DFT results

| formula | space group | case | functional | ΔE_sub [eV] |
|---|---|---|---|---|
| monoclinic PtNi7Ge5Si3 | Pm | Fe on the Ni site (site 2 of 7), 1 in 14 | PBEsol | 0.27 |
| In3Ga3PSb5 | Cm | Cd substituting for In (next to 1 P and 3 Sb), 1 in 9 | PBEsol | 0.35 |